Simulation summary

r2SCAN ΔSCF gives an O atom (neighbours Ga at 1.98 Å (which has 4 O), In at 2.10 Å (5 O), Zn at 2.14 Å (4 O), In at 2.18 Å (5 O); 2.45 Å from the defect) at interstitial H (charge -1; as H on metal; nearest metals Zn at 1.7 Å, Ga at 1.8 Å, Zn at 2.7 Å, Ga at 2.9 Å and Zn at 3.0 Å) in glassy InGaZnO4 (remark: not checked against measurements; a learned potential made the glass; usually not the lowest form at this charge; without the cell's charged background, about 0.2 eV higher per unit of positive charge) an O 1s XPS binding energy shift vs. the mean over O atoms in the defect-free film of -0.12 eV.